Computed values

Formula  Symmetry  Case  Method  Result  observed
trinickel silicide (Ni3Si)  Pm-3m  uniaxial [111] strain of +1.6%  PET-MAD-S 1.6 (machine-learned potential)  strain energy per atom 2.793 meV atom⁻¹; applied uniaxial stress (σ > 0 for tension) 5.361 GPa  -
alpha-gallium mononitride  -  +1.5% (0001) biaxial strain  PET-OMAD-S (machine-learned potential)  strain energy per atom 6.418 meV atom⁻¹; ⟨σ∥⟩ (tension positive) 5.806 GPa  -
Cu  Fm-3m  -  PBEsol  near-Fermi-level density of states (DOS, window half-width ≈ 0.2 eV) 0.300 states/eV per atom; average Fermi velocity 10.85 10⁵ m/s; shear modulus (VRH average) 60.48 GPa; polycrystalline Young's modulus (Hill) 162.4 GPa; single-crystal elastic constant C11 212.9 GPa; single-crystal elastic constant C12 151.2 GPa  shear modulus = 45 GPa (291 K), Young's modulus = 130 GPa (soft), C11 = 168.4 GPa (cubic, single crystal, 298 K), C12 = 121 GPa (fcc, single crystal)
Zr4Al2CN  P-3m1  -  r²SCAN  lowest zone-center optical phonon frequency (negative if imaginary) 74.03 cm-1  -